Simulation summary

With DFT (r2SCAN), we obtain for Ti2ZnN (space group R-3m) an electron occupation of the 3d subshell per titanium atom of 2.8, a Ti 3d-band center vs. E_F (occupied states) of -2.43 eV, an electron occupation of the 3d subshell per zinc atom of 9.9, a Zn 3d-band center vs. E_F (occupied states) of -7.12 eV, an electron occupation of the 2p subshell per nitrogen atom of 4.1 and a N 2p-band center vs. E_F (occupied states) of -5.62 eV.

Calculations on MgSe (space group P42/mnm) with r2SCAN+rVV10 yield an electron occupation of the 4p subshell per selenium atom of 5.4 and a barycentre of the filled part of the Se 4p band referenced to the valence band edge E_v of -1.44 eV.

With DFT (r2SCAN), we obtain for Y3Pt (space group Cmcm) an electron occupation of the 4d subshell per yttrium atom of 2.0, an Y 4d-band center vs. E_F (occupied states) of -1.56 eV, an electron occupation of the 5d subshell per platinum atom of 8.9 and a Pt 5d-band center vs. E_F (occupied states) of -3.70 eV.

Calculations on NiGeP3 (space group Cc) with DFT (r2SCAN) yield an electron occupation of the 3p subshell per phosphorus atom of 3.4 and a P 3p-band center vs. E_F (occupied states) of -5.30 eV.

Calculations on anhydrite (CaSO4) (space group Cmcm) with DFT (r2SCAN) yield an electron occupation of the 3p subshell per sulfur atom of 1.2, a barycentre of the filled part of the S 3p band referenced to the valence band edge E_v of -6.09 eV, an electron occupation of the 2p subshell per oxygen atom of 5.0 and a barycentre of the filled part of the O 2p band referenced to the valence band edge E_v of -2.78 eV.

Calculations on GaIrCl6 (space group C2) with r2SCAN+rVV10 yield an electron occupation of the 4s subshell per gallium atom of 0.9, a barycentre of the filled part of the Ga 4s band referenced to the valence band edge E_v of -8.19 eV, an electron occupation of the 4p subshell per gallium atom of 1.5, an electron occupation of the 5d subshell per iridium atom of 7.4, a barycentre of the filled part of the Ir 5d band referenced to the valence band edge E_v of -2.33 eV and an electron occupation of the 3p subshell per chlorine atom of 5.3.

Calculations on Pt7SnP2 (space group I4/mmm) with DFT (r2SCAN) yield an electron occupation of the 3p subshell per phosphorus atom of 3.5 and a P 3p-band center vs. E_F (occupied states) of -6.67 eV.

Calculations on TmNiSi2 (space group Cmcm) with DFT (r2SCAN) yield an electron occupation of the 5d subshell per thulium atom of 2.3, a Tm 5d-band center vs. E_F (occupied states) of -3.17 eV, an electron occupation of the 3d subshell per nickel atom of 8.9, a Ni 3d-band center vs. E_F (occupied states) of -2.77 eV, an electron occupation of the 3p subshell per silicon atom of 3.0 and a Si 3p-band center vs. E_F (occupied states) of -4.02 eV.

With DFT (r2SCAN), we obtain for TiMnCo2Ir2In2 (space group P-4m2) an electron occupation of the 5d subshell per iridium atom of 8.1, an Ir 5d-band center vs. E_F (occupied states) of -2.84 eV, an electron occupation of the 5s subshell per indium atom of 1.2, an In 5s-band center vs. E_F (occupied states) of -6.87 eV, an electron occupation of the 5p subshell per indium atom of 2.6 and an In 5p-band center vs. E_F (occupied states) of -3.68 eV.

With DFT (r2SCAN), we obtain for Eu(ClO4)3 (space group P63/m) an electron occupation of the 5d subshell per europium atom of 1.1, a barycentre of the filled part of the Eu 5d band referenced to the valence band edge E_v of -5.53 eV, an electron occupation of the 4f subshell per europium atom of 6.2, a barycentre of the filled part of the Eu 4f band referenced to the valence band edge E_v of -1.10 eV, an electron occupation of the 3p subshell per chlorine atom of 1.4 and a barycentre of the filled part of the Cl 3p band referenced to the valence band edge E_v of -7.39 eV.

Calculations on YAgCuTe3 (space group P21/m) with r2SCAN+rVV10 yield an electron occupation of the 4d subshell per silver atom of 9.9, an Ag 4d-band center vs. E_F (occupied states) of -4.03 eV, an electron occupation of the 4d subshell per yttrium atom of 2.0, an electron occupation of the 3d subshell per copper atom of 9.8, a Cu 3d-band center vs. E_F (occupied states) of -2.86 eV and an electron occupation of the 5s subshell per tellurium atom of 1.8.

With r2SCAN+rVV10, we obtain for C4H7NO6P2S2 (space group P-1) an electron occupation of the 2p subshell per carbon atom of 2.8, a barycentre of the filled part of the C 2p band referenced to the valence band edge E_v of -5.22 eV, an electron occupation of the 1s subshell per hydrogen atom of 0.5, a barycentre of the filled part of the H 1s band referenced to the valence band edge E_v of -7.39 eV, an electron occupation of the 3p subshell per phosphorus atom of 1.2 and a barycentre of the filled part of the P 3p band referenced to the valence band edge E_v of -5.94 eV.